Calculated properties

Within DFT (r2SCAN), LaGeO2(PO4) (space group P21/c) is found to have a magnetic moment of 0.0 μB/atom.
Within r2SCAN+U+rVV10, FeWCl6 (space group P-31m) is found to have a density of 3.84 g/cm³ and an energy above competing phases of 45 meV/atom.
Within DFT (r2SCAN), BiPt6O8 (space group Pm-3) is found to have a bulk modulus of 203 GPa.
CsCN (space group R3m) was studied in diffusion Monte Carlo on cohesion (with LDA's fixed nodes), where its cohesive energy by diffusion Monte Carlo equals 4.83 eV per atom.